DFT results

CeCo2Ge2 (space group I4/mmm), (100) surface, 4.0 Å film by r2SCAN -> highest spin magnetic moment among all atomic sites 0.000 Bohr magnetons
HfNb2Cr2N5 (space group R3m), Co substituting for Cr (site 1 of 2), 1 in 8 by HSEsol -> highest spin magnetic moment among all atomic sites 2.590 Bohr magnetons
monoclinic NdSc₃O₈ (space group Cm) by GAM -> highest spin magnetic moment among all atomic sites 3.120 Bohr magnetons
tetragonal CoNi₅ (space group P4/mmm), (110) surface plane, 5.2 Å thick layer by r2SCAN+SOC -> highest spin magnetic moment among all atomic sites 2.102 Bohr magnetons, largest absolute orbital contribution to an atom's magnetic moment 0.087 Bohr magnetons
orthorhombic SrBi₂S₄ (space group Cmcm), arsenic incorporated on the sulfur sublattice (As_S) (next to 4 Bi), substituted fraction x = 1/16 by TM (remark: doubtful: differences from other cells or methods may come from unequal k-meshes, smearings or other settings) -> highest spin magnetic moment among all atomic sites 0.326 Bohr magnetons
rhombohedral Sr₂FeAuO₆ (space group R-3), (11-20) surface plane, 11.2 Å thick layer by HSE06 (remark: not the ground state) -> highest spin magnetic moment among all atomic sites 3.482 Bohr magnetons
monoclinic HfVO₄ (space group P2/c), (010) surface plane, 10.2 Å thick layer by HSE06 -> highest spin magnetic moment among all atomic sites 0.837 Bohr magnetons
tetragonal Cs₃PdH₅ (space group P4/mbm), neutral vacant cesium site (Va_Cs) (10-fold site), supercell size: 36 atoms by r2SCAN+rVV10 -> highest spin magnetic moment among all atomic sites 0.103 Bohr magnetons